HCHO(ads) → HCO(ads) + H(ads) on MeCp-covered Ir(111) (1.9 MeCp/nm²), lateral cell area: 1.61 nm²; optB88-vdW//rev-vdW-DF2 (remark: not checked against measurements); ΔE_rxn (species adsorbed separately): -0.53 eV
a-InGaZnO4 (low density, 5.53 g/cc), O atom (bonded to 2 In and 1 Zn; 3.09 Å from the defect) at an O vacancy holding one H (charge +1; as H on metal; the missing O was bonded to 4 In; nearest metals In at 2.2 Å, In at 2.3 Å, In at 2.5 Å, In at 2.5 Å and Ga at 3.5 Å); DFT (r2SCAN) (remark: such values missed their lab check; a learned potential made the glass); nuclear quadrupole coupling constant C_Q of ¹⁷O: 5.28 MHz; EFG tensor asymmetry: 0.39